Within r2SCAN+rVV10, amorphous Si54Mg29La11K6 oxide (remark: a learned potential made the glass) is found to have a specific heat capacity in the harmonic approximation at 500 K of 0.814 J/g·K and a specific heat capacity in the harmonic approximation at 600 K of 0.856 J/g·K.
Within DFT (r2SCAN), amorphous Si21As13Se66 (remark: a learned potential made the glass) is found to have a static relative permittivity of 6.919.
amorphous As15Ge9Te56S20 was studied in r2SCAN+rVV10 (remark: a learned potential made the glass; this method failed its lab check; its conductivities tend to be low), where its Allen-Feldman thermal conductivity at 600 K equals 0.131 W m⁻¹ K⁻¹.
melt-quenched amorphous C–H (81 at.% C and 19 at.% H, mass density 2.298 g cm⁻³) was studied in r2SCAN+rVV10 (remark: a learned potential made the glass; this method failed its lab check; its conductivities tend to be low), where its Allen-Feldman thermal conductivity at 600 K equals 2.35 W m⁻¹ K⁻¹.
melt-quenched amorphous Ge40S21Te39 was studied in r2SCAN with HSE06's shift (remark: a learned potential made the glass), where its index of refraction at 1550 nm equals 3.955.
melt-quenched amorphous Si0.51P0.26Y0.23O2.015 was studied in r2SCAN+rVV10 (remark: a learned potential made the glass), where its density equals 2.98 g/cm³.
melt-quenched amorphous Hf0.31Zr0.24Mg0.23Al0.22O1.66 was studied in r2SCAN+rVV10 (remark: a learned potential made the glass), where its specific heat capacity in the harmonic approximation at 100 K equals 0.156 J/g·K, its specific heat capacity in the harmonic approximation at 150 K equals 0.247 J/g·K, its specific heat capacity in the harmonic approximation at 200 K equals 0.322 J/g·K, its specific heat capacity in the harmonic approximation at 250 K equals 0.378 J/g·K, its specific heat capacity in the harmonic approximation at room temperature equals 0.420 J/g·K and its specific heat capacity in the harmonic approximation at 400 K equals 0.474 J/g·K.
melt-quenched amorphous Ge21S67Si12 was studied in r2SCAN+D3 (remark: a learned potential made the glass), where its per-atom formation energy equals -0.395 eV atom⁻¹.
amorphous Si43H36N21 at 2.066 g/cm³ was studied in r2SCAN+rVV10 (remark: a learned potential made the glass), where its ε_∞ equals 5.58 and its static relative permittivity equals 7.87.
melt-quenched amorphous Si0.9Al0.1OxNy (N/(N+O) = 0.67) was studied in r2SCAN+rVV10 (remark: a learned potential made the glass), where its density equals 2.948 g/cm³, its modulus of elasticity in tension equals 211.054 GPa, its mean number of nearest neighbours around a cation equals 4.008, its avg. bond length equals 1.724 Å and its energy of formation ΔE_f equals -1.631 eV atom⁻¹.
Within hybrid DFT (HSE06), a carbon atom occupying an oxygen site in melt-quenched amorphous O0.625Al0.25Hf0.125 (remark: this method missed its lab check; a learned potential made the glass; only 2 of 6 sites gave a value) is found to have a std. dev. over sites, vertical level vs. VBM, 0 → -1 of 0.83 eV.
A thallium atom occupying a lanthanum site in melt-quenched amorphous O0.6La0.4 (mean of the individual site values) was studied in hybrid DFT (HSE06) (remark: this method missed its lab check; a learned potential made the glass), where its vertical (Franck–Condon) -1 → -2 transition level above the VBM equals 3.04 eV, its unrelaxed charge transition level, energy below E_CBM, -1 → -2 in the -1 geometry equals 1.72 eV, its vertical (Franck–Condon) -2 → -1 transition level above the VBM equals 0.43 eV and its unrelaxed charge transition level, energy below E_CBM, -2 → -1 in the -2 geometry equals 4.33 eV.